Crystal & Symmetry & Method & Elastic constant (C11) [GPa] & Elastic constant (C12) [GPa] & Elastic constant (C13) [GPa] & Elastic constant (C22) [GPa] & Elastic constant (C23) [GPa] & Elastic constant (C33) [GPa] \\
\hline
monoclinic NiFeSe$_{4}$ & P2$_{1}$/c & r2SCAN meta-GGA & 202 & 27.7 & 30.2 & 210 & 34.5 & 219 \\